First-principles data

Compound  Symmetry  Functional  Result
Zn3GaO4  I-42m  DFT-r2SCAN  absorptive part of the interband relative permittivity at 3 eV 0.03; absorptive part of the interband relative permittivity at 5 eV 0.86
Ba6Ag2Zn  Fmmm  r2SCAN+rVV10  absorptive part of the interband relative permittivity at 3 eV 5.1; absorptive part of the interband relative permittivity at 5 eV 3.3
CmAg5  F-43m  DFT-r2SCAN  absorptive part of the interband relative permittivity at 3 eV 6.7; absorptive part of the interband relative permittivity at 5 eV 4.5
diamond cubic tin  -  DFT-r2SCAN  absorptive part of the interband relative permittivity at 0.5 eV 4.4; absorptive part of the interband relative permittivity at 0.75 eV 6.1; absorptive part of the interband relative permittivity at 1 eV 9.8; absorptive part of the interband relative permittivity at 1.25 eV 22; absorptive part of the interband relative permittivity at 1.5 eV 22; absorptive part of the interband relative permittivity at 2 eV 14
γ-SrRh2As2  -  DFT-r2SCAN  absorptive part of the interband relative permittivity at 3 eV 9.8; absorptive part of the interband relative permittivity at 5 eV 6.8
La2NiIn8  P4/mmm  DFT-r2SCAN  absorptive part of the interband relative permittivity at 0.5 eV 77; absorptive part of the interband relative permittivity at 0.75 eV 50; absorptive part of the interband relative permittivity at 1 eV 38; absorptive part of the interband relative permittivity at 1.25 eV 36; absorptive part of the interband relative permittivity at 1.5 eV 34; absorptive part of the interband relative permittivity at 2 eV 27
Sc4IrZnGa2  R-3m  DFT-r2SCAN  absorptive part of the interband relative permittivity at 0.5 eV 53; absorptive part of the interband relative permittivity at 0.75 eV 42; absorptive part of the interband relative permittivity at 1 eV 27; absorptive part of the interband relative permittivity at 1.25 eV 24; absorptive part of the interband relative permittivity at 1.5 eV 21; absorptive part of the interband relative permittivity at 2 eV 17
Ca4Ga3  R-3m  DFT-r2SCAN  absorptive part of the interband relative permittivity at 0.5 eV 58; absorptive part of the interband relative permittivity at 0.75 eV 36; absorptive part of the interband relative permittivity at 1 eV 31; absorptive part of the interband relative permittivity at 1.25 eV 37; absorptive part of the interband relative permittivity at 1.5 eV 23; absorptive part of the interband relative permittivity at 2 eV 15
Zr4PN3  P63/mmc  DFT-r2SCAN  absorptive part of the interband relative permittivity at 3 eV 4.7; absorptive part of the interband relative permittivity at 5 eV 7.0
SnAs2Po4  R-3m  r2SCAN+rVV10  absorptive part of the interband relative permittivity at 3 eV 4.8; absorptive part of the interband relative permittivity at 5 eV 2.1
Na2SrSn4  C2/c  DFT-r2SCAN  absorptive part of the interband relative permittivity at 0.5 eV 7.0; absorptive part of the interband relative permittivity at 0.75 eV 10; absorptive part of the interband relative permittivity at 1 eV 10; absorptive part of the interband relative permittivity at 1.25 eV 21; absorptive part of the interband relative permittivity at 1.5 eV 19; absorptive part of the interband relative permittivity at 2 eV 19
IrNb4S8  P63/mmc  DFT-r2SCAN  absorptive part of the interband relative permittivity at 3 eV 11; absorptive part of the interband relative permittivity at 5 eV 11
La2Rh2Sb  P4/mbm  DFT-r2SCAN  absorptive part of the interband relative permittivity at 0.5 eV 51; absorptive part of the interband relative permittivity at 0.75 eV 40; absorptive part of the interband relative permittivity at 1 eV 25; absorptive part of the interband relative permittivity at 1.25 eV 22; absorptive part of the interband relative permittivity at 1.5 eV 26; absorptive part of the interband relative permittivity at 2 eV 20
WRh6Pt  C2/m  DFT-r2SCAN  absorptive part of the interband relative permittivity at 3 eV 23; absorptive part of the interband relative permittivity at 5 eV 6.0
Pd5Zn3  Pbam  DFT-r2SCAN  absorptive part of the interband relative permittivity at 0.5 eV 83; absorptive part of the interband relative permittivity at 0.75 eV 53; absorptive part of the interband relative permittivity at 1 eV 49; absorptive part of the interband relative permittivity at 1.25 eV 46; absorptive part of the interband relative permittivity at 1.5 eV 33; absorptive part of the interband relative permittivity at 2 eV 18
Y2Rh5InB2  P4/mbm  DFT-r2SCAN  absorptive part of the interband relative permittivity at 0.5 eV 41; absorptive part of the interband relative permittivity at 0.75 eV 47; absorptive part of the interband relative permittivity at 1 eV 32; absorptive part of the interband relative permittivity at 1.25 eV 23; absorptive part of the interband relative permittivity at 1.5 eV 20; absorptive part of the interband relative permittivity at 2 eV 19
Sr2MnO3Br  P4/nmm  r2SCAN+U+rVV10  absorptive part of the interband relative permittivity at 3 eV 0.33; absorptive part of the interband relative permittivity at 5 eV 2.1
ScZr4Ru  C2/m  DFT-r2SCAN  absorptive part of the interband relative permittivity at 0.5 eV 70; absorptive part of the interband relative permittivity at 0.75 eV 50; absorptive part of the interband relative permittivity at 1 eV 38; absorptive part of the interband relative permittivity at 1.25 eV 33; absorptive part of the interband relative permittivity at 1.5 eV 31; absorptive part of the interband relative permittivity at 2 eV 26
CaRh6Bi4  P-6m2  DFT-r2SCAN  absorptive part of the interband relative permittivity at 3 eV 12; absorptive part of the interband relative permittivity at 5 eV 7.5
Ta3W  P2/m  DFT-r2SCAN  absorptive part of the interband relative permittivity at 3 eV 17; absorptive part of the interband relative permittivity at 5 eV 16
Pt4Cu15Au  P4/mmm  DFT-r2SCAN  absorptive part of the interband relative permittivity at 3 eV 9.9; absorptive part of the interband relative permittivity at 5 eV 5.0
ordered Mg1.5Zn0.5Pd  P4/mmm  DFT-r2SCAN  absorptive part of the interband relative permittivity at 3 eV 5.2; absorptive part of the interband relative permittivity at 5 eV 3.4
WRu3  P-6m2  DFT-r2SCAN  absorptive part of the interband relative permittivity at 3 eV 25; absorptive part of the interband relative permittivity at 5 eV 14
MoNi3Pt3  P63/m  DFT-r2SCAN  absorptive part of the interband relative permittivity at 0.5 eV 115; absorptive part of the interband relative permittivity at 0.75 eV 112; absorptive part of the interband relative permittivity at 1 eV 77; absorptive part of the interband relative permittivity at 1.25 eV 62; absorptive part of the interband relative permittivity at 1.5 eV 48; absorptive part of the interband relative permittivity at 2 eV 37
ordered Nb3In0.25Al0.75  Pmmm  DFT-r2SCAN  absorptive part of the interband relative permittivity at 0.5 eV 125; absorptive part of the interband relative permittivity at 0.75 eV 57; absorptive part of the interband relative permittivity at 1 eV 34; absorptive part of the interband relative permittivity at 1.25 eV 33; absorptive part of the interband relative permittivity at 1.5 eV 29; absorptive part of the interband relative permittivity at 2 eV 27
Ni3Pt3Al2  Pmmm  DFT-r2SCAN  absorptive part of the interband relative permittivity at 0.5 eV 23; absorptive part of the interband relative permittivity at 0.75 eV 32; absorptive part of the interband relative permittivity at 1 eV 45; absorptive part of the interband relative permittivity at 1.25 eV 44; absorptive part of the interband relative permittivity at 1.5 eV 39; absorptive part of the interband relative permittivity at 2 eV 30
CoNiPt2  P4/mmm  DFT-r2SCAN  absorptive part of the interband relative permittivity at 0.5 eV 24; absorptive part of the interband relative permittivity at 0.75 eV 38; absorptive part of the interband relative permittivity at 1 eV 41; absorptive part of the interband relative permittivity at 1.25 eV 35; absorptive part of the interband relative permittivity at 1.5 eV 34; absorptive part of the interband relative permittivity at 2 eV 28
TiNb2Mo6  P-1  DFT-r2SCAN  absorptive part of the interband relative permittivity at 0.5 eV 87; absorptive part of the interband relative permittivity at 0.75 eV 59; absorptive part of the interband relative permittivity at 1 eV 50; absorptive part of the interband relative permittivity at 1.25 eV 41; absorptive part of the interband relative permittivity at 1.5 eV 34; absorptive part of the interband relative permittivity at 2 eV 27
Ca7Mg3  C2/m  DFT-r2SCAN  absorptive part of the interband relative permittivity at 3 eV 2.8; absorptive part of the interband relative permittivity at 5 eV 3.0
CaSb3  C2/m  r2SCAN+rVV10  absorptive part of the interband relative permittivity at 3 eV 19; absorptive part of the interband relative permittivity at 5 eV 7.9
Sr2Pd6P3  P-62m  DFT-r2SCAN  absorptive part of the interband relative permittivity at 3 eV 12; absorptive part of the interband relative permittivity at 5 eV 4.6
ZrPd3Au2  Cmmm  DFT-r2SCAN  absorptive part of the interband relative permittivity at 0.5 eV 17; absorptive part of the interband relative permittivity at 0.75 eV 20; absorptive part of the interband relative permittivity at 1 eV 27; absorptive part of the interband relative permittivity at 1.25 eV 28; absorptive part of the interband relative permittivity at 1.5 eV 30; absorptive part of the interband relative permittivity at 2 eV 22